Calculated properties

Compound  System  Method  Strain energy per atom [meV per atom]  Average in-plane stress (tensile positive) [GPa]
rock-salt InN  ε_biax = -0.8% in the (110) plane  GFN1-xTB (tight binding)  1.212  -1.935